Compound; Space group; Case; Method; Remark; Result
CaN6; Fddd, orthorhombic; -1.2% biaxial strain parallel to (100); LDA; -; calculated minimum direct energy gap 3.350 eV
Mn3FeCo2Ni6; Pmm2, orthorhombic; +1% biaxial strain parallel to (001); PBEsol+DMFT; -; "maximum PM-phase persistent d-shell moment 3.190 μB; max. d-shell μ_inst 3.439 μB"
V2PtPdGa2; P-6m2; -; SevenNet-l3i5 (machine-learned potential); not the ground state; "G_Hill 14.08 GPa; aggregate Young's modulus Y (VRH) 41.20 GPa; C11 233.3 GPa; C12 232.3 GPa; C13 119.4 GPa; C33 266.9 GPa"
Sr2Fe2OSe2F2; I4/mmm, tetragonal; moments aligned ferromagnetically; r²SCAN; -; average volume per atom 17.3 Å3/atom
Rb2KCrI6; P-3m1, trigonal; -; HSE06; -; average volume per atom 50.3 Å3/atom
TaSi3C2Ge2; P-4m2, tetragonal; -; WC; doubtful; N(E) within ~0.2 eV of EF 0.318 states/eV per atom
RbAuF6; R-3, rhombohedral; -; PBEsol+D3(BJ); -; formation energy per atom -1.52 eV per atom
Mg2In4AlZnSn4; I222, orthorhombic; -1% biaxial strain parallel to (010); HSE06; -; calculated Eg 0.00 eV
CBr2Se4; Pna21, orthorhombic; pressure: 0.5 GPa; HSE06+D3(BJ); -; calculated minimum direct energy gap 2.287 eV
KBiHf2O6; R3, rhombohedral; -; r²SCAN; doubtful: two programs disagree under PBEsol; formation energy per atom -2.97 eV per atom
Nb3VO8; Pmmm, orthorhombic; under uniaxial strain of -0.8% in the [100] direction; PBEsol; doubtful; average volume per atom 11.2 Å3/atom
B4As3P; P-43m, cubic; -; PBEsol; -; "G_Hill 135.3 GPa; aggregate Young's modulus Y (VRH) 311.0 GPa; C11 292.2 GPa; C12 75.62 GPa; C44 157.0 GPa"
Hf2Ti2Hg2AlGa; Pmm2; -; SevenNet-0 (machine-learned potential); -; average volume per atom 18.4 Å3/atom
In4Si3GeO14; R-3m; -; evGW@r2SCAN; -; calculated Eg 4.15 eV
MoPt3Se5Te3; P3m1; -; r2SCAN+rVV10; -; average volume per atom 23.1 Å3/atom
C20H12I2N4O4; Cc, monoclinic; -; rVV10; -; hole effective mass (harmonic mean over directions) 1.367 m_0
aluminum titanate; Pnnm, orthorhombic; +3% (010) biaxial strain, out-of-plane dimension fixed; HSE06; -; calculated Eg 5.54 eV
MgBeZn4Se6; P3m1, trigonal; -; PBEsol; -; hole effective mass (harmonic mean over directions) 0.316 m_0
TiVO4; Pmc21, orthorhombic; -; HSE06; -; magnetization M 0.17 μB/atom
MnBAsO; Pmc21; -; TM; -; largest atomic spin magnetic moment 3.527 μB
Cs2TaI6; P-3m1, trigonal; -; PBEsol; -; N(E) within ~0.2 eV of EF 0.874 states/eV per atom
Co4AuSn5; P4/mmm, tetragonal; -; MACE-MPA-0 (machine-learned potential); -; average volume per atom 17.0 Å3/atom
CoNiAs; Pnma, orthorhombic; -; r²SCAN; doubtful; formation energy per atom -0.17 eV per atom
CaHfSiGeO7; P1, triclinic; -; vdW-DF2; doubtful: it includes the strain energy of another functional's geometry; formation energy per atom -3.05 eV per atom